Simulation summary

Crystal, Symmetry, System, Functional, Remark, Result
monoclinic HfO2, #14, "calcium–vacancy complex (Ca_Hf–V_O), lowest-energy configuration for each charge state", DD-r2SCAN, not checked against measurements, "relaxation volume of the defect with charge -1, electron chemical potential at the VBM 6.7 Å³; relaxation volume ΔV_rel of the -1 charge state, Fermi energy at the conduction band edge 5.5 Å³"
4H-SiC, -, "boron–magnesium complex (B_Si–Mg_Si), lowest-energy configuration for each charge state", HSE06, the spin is unsure; not checked against measurements, "relaxation volume ΔV_rel of the 0 charge state 0.8 Å³; biaxial strain coefficient of the formation energy, (001) plane, tensile strain positive, charge state q = 0 -29 meV/%; minimum ∂E_form/∂ε over orientations, uniaxial tension along [100] with lateral relaxation, charge state 0 -26 meV/%; rate of change of the formation energy with uniaxial-stress tensile strain along [100], q = 0, highest value over orientations 9 meV/%"
sapphire (Al2O3), -, "carbon–lanthanum complex (C_Al–La_Al), lowest-energy configuration for each charge state", r2SCAN, not checked against measurements, "relaxation volume of the defect with charge +2, electron chemical potential at the VBM 19.6 Å³; relaxation volume ΔV_rel of the +2 charge state, Fermi energy at the conduction band edge 35.5 Å³"